formula; symmetry; functional; remark; result
VCaF6; Fm-3m, #225; r2SCAN+U; -; volume 17.1 Å^3/atom
BiYb3N; Pm-3m, #221; r2SCAN; -; "rigidity modulus 50 GPa; elastic modulus (E) 121 GPa"
NaBiPoI2; R3m; optB86b-vdW; -; volume 36.2 Å^3/atom
Ru4Y5C8I2; C2/m, #12; PBE; -; magnetic moment 0.00 μB per atom
NaFeS2; Pna21; r2SCAN; -; ΔE_f -0.91 eV per atom
K2AgTaSe4; Fddd; HSEsol; -; computed band gap E_g 2.83 eV
YLiK2H5; P4/nmm, #129; PBE; -; volume 15.2 Å^3/atom
chalcopyrite AlAgSe2; -; PBE; -; magnetic moment 0.00 μB per atom
CrCaAs; P4/nmm, #129; r2SCAN; -; volume 20.9 Å^3/atom
LaPaO4; I41/amd; r2SCAN; -; "theoretical density 8.56 g cm⁻³; energy relative to the most stable decomposition products 36 meV per atom; cohesive energy per atom 7.56 eV per atom"
Fe8Ge; R-3; r2SCAN; -; ΔE_f -0.06 eV per atom
Gd2KN2; I4/mmm, #139; r2SCAN; metallic, and in good metals electrons carry most of the heat; "Debye sound velocity 2.23 km/s; maximum sound velocity over all directions 5.53 km/s; minimum acoustic velocity v_min over all propagation directions 1.64 km/s; acoustic impedance Z (polycrystal) 21.5 MRayl; Cahill–Watson–Pohl κ_L,min at T = 300 K 0.56 W/m·K"